Calculated properties

the reaction Zr(N(CH3)2)* → Zr(CH3NCH2)* + H* on Si-terminated ZrSi2(021) (axes c < a < b) was studied in RPBE//rev-vdW-DF2 (remark: the barrier may be too low, as DFT didn't follow the whole path), where its activation barrier from the adsorbed reactant equals 1.13 eV.